The band of the O-H stretch of weakly hydrogen-bonded OH bonded to Si (one mode per cell) at the reacting site before the step Y-O-H* + HfCl4 → Y-O-HfCl3* + HCl (earlier: YCp3 binds at O-H and loses Cp as CpH, then H2O replaces the grafted group's Cp with OH, releasing CpH (twice)) on SiO2(101) (α-cristobalite, 4.9 single silanols/nm²) (A_cell = 1.6 nm²) was studied in r2SCAN+rVV10 (remark: one OH had gained or lost an atom beforehand, which the equation doesn't show; noisy force constants), where its Cartesian interatomic force constant along the bond equals 46.8 eV/Å².